r²SCAN with semicore states predicts that a Zn atom (bonded to 4 O at 1.91 to 2.03 Å) in InGaZnO4 (amorphous, quench rate = 270 K/ps) (defect-free quenched configuration #6) (remark: such values missed their lab check; a learned potential made the glass) has a C_Q (e²qQ/h) of ⁶⁷Zn of 14.2 MHz.